Calculated properties

With DFT (r2SCAN), we obtain for InCu$_2$Sb in P$\bar{6}$m2, hexagonal (remark: doubtful: it includes the strain energy of another functional's geometry) a heat of formation of -0.04 eV per atom.

Calculations on V$_3$Pd$_5$Pb$_2$ in R$\bar{3}$m, rhombohedral with DFT (PBE) yield a unit-cell edge length a of 4.561 Å and a unit-cell edge length c of 57.12 Å.

Calculations on CaIn$_2$ in P6$_3$/mmc, hexagonal ((0001) in-plane biaxial strain of +2.4%) with MACE-MPA-0 (machine-learned potential) yield a mean atomic volume of 28.1 Å^3/atom.

With SCAN, we obtain for Mo4S5Se3 in P3m1 a calculated band-gap energy of 0.41 eV.

With DFT (r2SCAN), we obtain for In$_2$AlSb$_2$As in P3m1, trigonal (under biaxial strain of +2.4% in the (0001) plane, other dimensions fixed) (remark: without LO-TO splitting) a highest phonon wavenumber at q = 0 (without LO–TO splitting) of 336 cm⁻¹.

Calculations on NbVW$_2$ in P2/m, monoclinic with SCAN yield an electronic density of states near the Fermi level (within about 0.2 eV) of 0.777 states/eV per atom and a Fermi velocity averaged over the Fermi surface of 4.963 10⁵ m/s.

Calculations on Hg$_3$S$_2$Se in Cm, monoclinic with Stillinger-Weber (force field) yield a mean atomic volume of 26.1 Å^3/atom.

Calculations on WSnS2Se2 in P-6m2 with DFT (PBE) yield an electronic density of states near the Fermi level (within about 0.2 eV) of 0.288 states/eV per atom.

Calculations on NaMgAs in P4/nmm, tetragonal ((001) in-plane biaxial strain of -2.4%) with GLLB-SC yield a calculated band-gap energy of 2.65 eV.

Calculations on B$_2$NSb in P3m1, trigonal (fixed B$_2$NAs cell) with DFT (PBE) yield a nearest-neighbor distance averaged over all atoms of 1.697 Å and a mean bond length between the Sb site and its 4 nearest neighbours of 2.073 Å.

With hybrid DFT (HSE06), we obtain for cesium hexaiodostannate double perovskite (uniaxially strained by +1% along [001]) a calculated band-gap energy of 0.97 eV.

With DFT (LDA), we obtain for NbSnSe4 in P-3m1 (remark: doubtful: it includes the strain energy of another functional's geometry) a heat of formation of -0.55 eV per atom.

Calculations on La$_2$AlAs$_3$ in P$\bar{6}$m2, hexagonal with DFT (PBE) yield an electronic density of states near the Fermi level (within about 0.2 eV) of 0.434 states/eV per atom.

With DFT (r2SCAN), we obtain for iridium ditelluride in C2/m, monoclinic (under biaxial strain of +2% in the (001) plane, other dimensions fixed) an electronic density of states near the Fermi level (within about 0.2 eV) of 0.208 states/eV per atom, a strain energy per atom of 15.61 meV/atom and an average in-plane normal stress (+ tensile, − compressive) of 4.945 GPa.

Calculations on YSc$_2$N$_3$ in P$\bar{3}$m1, trigonal with DFT (r2SCAN) yield a θ$_D$^el of 775.9 K.

Calculations on Ga$_3$YN$_4$ in P3m1, trigonal with DFT (PBEsol) yield a mean atomic volume of 12.9 Å^3/atom.

With PET-OMAD-S (machine-learned potential), we obtain for K$_4$PI in R$\bar{3}$m, rhombohedral a mean atomic volume of 42.7 Å^3/atom.

With DFT (PBEsol), we obtain for vacancy-ordered double perovskite cesium hafnium iodide ((110) in-plane biaxial strain of +1%) (remark: without LO-TO splitting) a highest phonon wavenumber at q = 0 (without LO–TO splitting) of 152 cm⁻¹.

Calculations on β-NiZn in Pm-3m (-1.2% uniaxial strain along [001]) with DFT (PBE) (remark: without LO-TO splitting) yield a highest phonon wavenumber at q = 0 (without LO–TO splitting) of 237 cm⁻¹.

Calculations on ordered KTa$_{0.5}$Nb$_{0.5}$O$_3$ in P4/mmm, tetragonal (at 5 GPa) with DFT (PBE) yield a relative volume variation of -2.556 %.

With DFT (PBEsol), we obtain for Ag$_2$CuAl$_2$ in I4/mmm, tetragonal a heat of formation of -0.13 eV per atom.

With DFT (PBE), we obtain for BaHg in Pm$\bar{3}$m, cubic an electronic density of states near the Fermi level (within about 0.2 eV) of 0.722 states/eV per atom and a Fermi velocity averaged over the Fermi surface of 6.419 10⁵ m/s.

With DFT (PBEsol), we obtain for ordered Ga$_{0.75}$Al$_{0.25}$P$_{0.75}$As$_{0.25}$ in R3m, rhombohedral a mean atomic volume of 20.8 Å^3/atom.

Calculations on CdZnSe2 in P63mc (+3% biaxial strain in the (0001) plane, other dimensions held) with Stillinger-Weber (force field) (remark: without LO-TO splitting) yield a highest phonon wavenumber at q = 0 (without LO–TO splitting) of 299 cm⁻¹.